Relaxed structures from a DFT study of Cu substituting for Al at the (112)[1-10] symmetric tilt grain boundary in θ-CuAl2

They can include metastable forms and reference structures, such as a clean host or a free molecule. Learned potentials proposed many of the starting structures, and made any amorphous part.

A bicrystal and its third vector (Al91Cu47), relaxed in r2SCAN:
138
Lattice="8.4873 4.8752 -0.0048 0 9.7504 -0.0079 -0.0025 -0.0197 24.1048" pbc="T T T"
Cu 2.197 10.498 0.034
Al 5.259 6.219 0.243
Cu 5.406 8.661 0.214
Al 5.38 11.35 0.303
Al 1.019 3.471 0.854
Al 1.046 8.434 1.061
Cu 3.239 2.313 1.65
Cu 3.236 7.186 1.644
Cu 7.335 7.248 1.551
Cu 7.444 12.096 1.564
Al 6.685 4.68 1.801
Al 3.84 9.619 1.83
Al 6.834 9.658 1.849
Al 3.938 4.651 1.852
Al 1.087 1.122 2.414
Al 1.13 5.886 2.399
Al 5.32 7.296 3.091
Al 5.348 12.13 3.077
Cu 7.453 6.049 3.749
Al 2.422 3.537 3.831
Cu 3.228 6.006 3.817
Al 2.444 8.41 3.829
Al 8.253 8.436 3.797
Cu 3.226 10.898 3.835
Cu 7.492 10.935 3.802
Al 8.259 13.336 3.777
Al 5.353 4.741 4.468
Al 5.354 9.62 4.471
Al 1.099 1.23 5.228
Al 1.116 6.1 5.236
Al 3.998 2.383 5.909
Cu 3.227 4.811 5.91
Cu 7.476 4.856 5.852
Al 3.997 7.251 5.902
Al 6.708 7.285 5.877
Cu 3.23 9.697 5.907
Cu 7.471 9.724 5.876
Al 6.707 12.172 5.877
Al 1.103 3.576 6.539
Al 1.097 8.454 6.522
Al 5.355 4.944 7.289
Al 5.353 9.775 7.306
Al 8.277 11.031 7.93
Cu 3.236 3.635 8.012
Al 2.45 6.067 7.994
Al 8.256 6.135 7.958
Cu 3.228 8.481 7.979
Cu 7.481 8.514 7.956
Al 2.44 10.957 7.98
Cu 7.468 13.421 7.962
Al 5.359 12.141 8.623
Al 5.347 7.257 8.736
Al 1.093 3.701 9.341
Al 1.102 8.682 9.303
Al 6.782 9.878 9.844
Al 6.724 4.992 9.906
Al 3.922 9.684 10.006
Cu 3.22 2.359 10.106
Al 3.869 4.808 10.127
Cu 3.167 7.27 10.112
Cu 7.425 7.368 10.205
Cu 7.406 12.276 10.212
Al 1.035 6.148 10.756
Al 1.155 1.376 11.002
Cu 5.3 6.449 11.339
Al 5.244 11.522 11.391
Al 0.263 8.754 11.83
Al 0.013 3.909 11.868
Cu 5.923 8.952 11.88
Cu 6.322 4.023 12.092
Cu 3.062 5.933 12.28
Al 3.288 8.343 12.286
Al 3.093 3.236 12.359
Al 7.352 6.266 12.78
Al 7.451 11.115 12.951
Cu 1.01 2.472 13.595
Cu 1.154 7.349 13.592
Cu 5.235 7.39 13.682
Cu 5.245 12.274 13.711
Al 4.69 4.978 13.809
Al 1.841 9.913 13.831
Al 1.645 4.928 13.896
Al 4.594 9.93 13.863
Al 7.347 8.654 14.428
Al 7.399 13.578 14.426
Al 3.131 2.457 15.114
Al 3.162 7.288 15.117
Al 0.223 1.254 15.793
Cu 0.985 3.65 15.835
Al 0.227 6.16 15.826
Cu 1.024 8.552 15.774
Cu 5.253 8.579 15.847
Cu 5.256 3.706 15.863
Al 6.032 6.178 15.861
Al 6.06 11.056 15.861
Al 3.125 4.968 16.506
Al 3.13 9.847 16.494
Al 7.362 8.491 17.267
Al 7.382 13.366 17.252
Al 1.773 2.417 17.903
Cu 1.006 4.865 17.905
Cu 5.249 4.893 17.942
Al 1.769 7.306 17.894
Al 4.486 7.336 17.934
Cu 1.007 9.738 17.882
Cu 5.252 9.778 17.941
Al 4.483 12.21 17.936
Al 7.379 6.135 18.554
Al 7.379 11.016 18.564
Al 3.126 4.801 19.335
Al 3.124 9.68 19.317
Cu 1.001 1.185 19.985
Al 0.2 3.566 19.96
Al 6.036 3.634 20.018
Cu 1 6.067 19.983
Cu 5.254 6.1 20.025
Al 0.215 8.453 19.964
Al 6.026 8.519 20.03
Cu 5.254 10.966 20.039
Al 3.123 2.45 20.661
Al 3.128 7.342 20.657
Al 7.38 5.899 21.348
Al 7.393 10.889 21.37
Al 1.72 4.704 21.88
Al 1.755 9.617 21.895
Al 4.55 4.89 22.06
Al 4.615 9.801 22.141
Cu 1.075 7.211 22.211
Cu 5.28 7.317 22.16
Cu 5.277 12.227 22.154
Cu 1.071 2.302 22.259
Al 7.437 8.444 22.775
Al 7.352 13.197 23.068
Al 3.238 3.006 23.425
Al 3.142 7.948 23.432
Al 8.248 5.817 23.885
Al 8.466 10.694 23.908
Cu 2.5 5.483 24.027
